Computed values

Formula & System & Method & Bond length Ga-N [Å] \\
\hline
gaseous tris(diethylamido)gallium (Ga(NEt2)3) & Ga atom (bonded to 3 N), single molecule in vacuum & r2SCAN+rVV10 & 1.83 \\